Calculated properties

| formula | symmetry | case | theory | result |
|---|---|---|---|---|
| Ge5Si3 | Cm | (010) biaxial strain, ε = -1% | Tersoff (force field) | total energy per atom referenced to zero strain 2.556 meV atom⁻¹; mean in-plane stress σ∥ (positive = tensile) -1.938 GPa |
| scrutinyite (PbO2) | - | +1% uniaxial deformation along [100] | PBEsol | total energy per atom referenced to zero strain 0.374 meV atom⁻¹; axial stress under uniaxial loading (tensile positive) 0.895 GPa |